{"formula": "orthorhombic Al3NiPtTi (010)", "sg": "No. 38", "case": "5.8 Å thick film", "xc": "WC", "remark": "doubtful: it includes the strain energy of another functional's geometry", "specific surface energy [J m⁻²]": 1.9}
{"formula": "BaAgAs", "sg": "P63/mmc", "case": "(11-20) surface, 6.8 Å film", "xc": "PBEsol", "specific surface energy [J m⁻²]": 0.9}